[r2SCAN+SOC] PdNi2Si4 (R-3m), Ga substituting for Si (9-fold site), 1 in 16: average DOS within approximately ±0.4 eV of the Fermi level = 0.267 states/eV per atom
[r2SCAN meta-GGA] Hf₃Zr₂Mn(100) (Cmmm, orthorhombic), film thickness 9.7 Å: electron work function = 3.86 eV
[MACE-MPA-0 (machine-learned potential)] ordered Mg₀.₂₅Hg₀.₇₅Se₀.₁₂₅S₀.₁₂₅Te₀.₇₅ (Pm, monoclinic): transverse acoustic velocity vT in polycrystalline form = 1.484 km s⁻¹, θD from elastic constants = 152.6 K
[HSEsol+SOC] VAu(010) (P2₁/m, monoclinic), film thickness 8.2 Å: calculated bandgap energy = 0.00 eV
[GGA-PBEsol] Pb2Cd2Sn4Te7S (Cm): formation enthalpy = -0.30 eV/atom
[MS1] Mo₂Zn(101̄0) (P3̄m1, trigonal), film thickness 19.1 Å: electron work function = 3.89 eV
[HSE06 hybrid DFT] ordered CsLiSe₀.₅S₀.₅ (P1̄, triclinic): formation enthalpy = -1.14 eV/atom
[r2SCAN+D3(BJ)] TiPtTe₄ (P3̄m1, trigonal), Sb at the Pt position, substituted fraction x = 1/4: substitutional energy = 1.70 eV
[GGA-PBEsol] Ga₂GeO₅ (Pnnm, orthorhombic): absorption edge at α = 10 μm⁻¹ = 4.305 eV, power reflection coefficient at 589 nm = 10.51 %, refractive index n (λ = 589 nm) = 1.960, extinction coefficient k at 589 nm = 0.000, refractive index n (λ = 193 nm) = 2.103, extinction coefficient k at 193 nm = 0.522
[r2SCAN+rVV10] CoAu₃Al₆ (P3m1, trigonal), neutral Co antisite on the Au site (next to 7 Al), 40 atoms/cell: average DOS within approximately ±0.4 eV of the Fermi level = 0.211 states/eV per atom
[r2SCAN+rVV10] CuSiO3 (P21/m), Re substituting for Cu, 1 in 6 (remark: not the ground state): a-axis lattice constant = 2.853 Å, b lattice parameter = 8.805 Å, cell parameter along the c axis = 4.586 Å, mean dopant-site bond length (CN = 4) = 2.000 Å, ΔV_atom/V_atom = 3.168 %
[GGA-PBEsol] Sc₅GaTe₄ (I4/m, tetragonal): lowest Γ-point phonon frequency excluding acoustic modes (imaginary reported as negative) = 58.42 1/cm
[r2SCAN meta-GGA] CsGeSbBr₆ (P312, trigonal): electron effective mass m* = 0.71 m₀
[r2SCAN meta-GGA] wurtzite InSb, Ir at the In position, doped with 25% iridium: a-axis lattice constant = 4.518 Å, cell parameter along the c axis = 7.303 Å, mean dopant-site bond length (CN = 4) = 2.606 Å, ΔV_atom/V_atom = -8.341 %
[rVV10] ordered Cd₀.₅Hg₀.₂₅Zn₀.₂₅S (Pmm2, orthorhombic), neutral Zn antisite on the Cd site, 32-atom simulation cell, with respect to the elemental phases (remark: doubtful: it includes the strain energy of another functional's geometry): E_f = -0.53 eV
[GGA-PBEsol] TiPdZn₂(110) (F4̄3m, cubic), film thickness 10.8 Å: average DOS within approximately ±0.2 eV of the Fermi level = 0.627 states/eV per atom
[DFT-LDA] KNaZnO₂ (C2/c, monoclinic), Se at the O position, doped with 12.5% selenium: calculated maximum gap around the Fermi energy = 1.415 eV, calculated electronic gap between occupied and empty levels = 1.415 eV
[r2SCAN meta-GGA] ordered Ga₀.₆₂₅Al₀.₃₇₅As₀.₈₇₅Sb₀.₁₂₅ (Pm, monoclinic), Sn at the Al position (site 1 of 3), substituted fraction x = 1/6: a-axis lattice constant = 7.069 Å, b lattice parameter = 4.106 Å, cell parameter along the c axis = 13.47 Å, mean dopant-site bond length (CN = 4) = 2.637 Å, ΔV_atom/V_atom = 2.312 %
[HSE06 hybrid DFT] HfNb2Al2 (P4/mbm): average DOS within approximately ±0.4 eV of the Fermi level = 0.491 states/eV per atom
[rev-vdW-DF2] PtPb₂(100) (I4/mcm, tetragonal), film thickness 7.0 Å: electron work function = 3.72 eV
[r2SCAN+rVV10] TaW₂SnS₈ (Imm2, orthorhombic): a-axis lattice constant = 3.315 Å, b lattice parameter = 24.71 Å, cell parameter along the c axis = 5.774 Å
[GAM] GaAl₆P₃As₄ (C2/m, monoclinic), Mg at the Al position (next to 5 As and 1 P), substituted fraction x = 1/18 (remark: doubtful: it includes the strain energy of another functional's geometry): substitutional energy = -0.63 eV
[r2SCAN+D4] ordered GaP₀.₂₅As₀.₇₅ (P4̄m2, tetragonal), Si at the P position, substituted fraction x = 1/4: substitutional energy = 1.77 eV
[r2SCAN meta-GGA] MgCuHfO4 (Imma): formation enthalpy = -2.60 eV/atom
[r2SCAN meta-GGA] ordered Cd₀.₂₅Mg₀.₃₇₅Hg₀.₁₂₅Zn₀.₂₅S (C2, monoclinic): electron effective mass m* = 0.21 m₀
[r2SCAN+D3(BJ)-ATM] IrO₃ (R3̄c, rhombohedral): formation enthalpy = -0.62 eV/atom
[PBEsol+SOC] ordered Sc₀.₃₇₅In₀.₃₇₅Ga₀.₂₅N (P2/m, monoclinic), neutral In vacancy (site 2 of 2), 32 atoms/cell: maximum local spin moment = 0.118 μ_B, maximum magnitude of the site-projected orbital moment = 0.000 μ_B
[HSE06 hybrid DFT] IrCo₅Al₆ (C2/m, monoclinic): average DOS within approximately ±0.4 eV of the Fermi level = 0.270 states/eV per atom
[r2SCAN meta-GGA] Pt₇Cu₅ (P4mm, tetragonal), Ag at the Cu position (site 3 of 5), doped with 10% silver: average DOS within approximately ±0.4 eV of the Fermi level = 0.949 states/eV per atom
[GGA-PBEsol] Ca2CdSb2 (Pnma), (010) surface, 6.9 Å film: average nearest-neighbor distance = 2.921 Å, film thickness t from the outermost nuclear positions = 5.402 Å, minimum interatomic distance = 2.768 Å
[HISS] Sc₉Al₃O₂ (P3̄m1, trigonal), Zn at the Al position (site 1 of 2), substituted fraction x = 1/6: average DOS within approximately ±0.4 eV of the Fermi level = 0.720 states/eV per atom
[WC] NbMo₁₅ (Pm3̄m, cubic), neutral Nb antisite on the Mo site (site 4 of 4), 32 atoms/cell: average DOS within approximately ±0.4 eV of the Fermi level = 0.589 states/eV per atom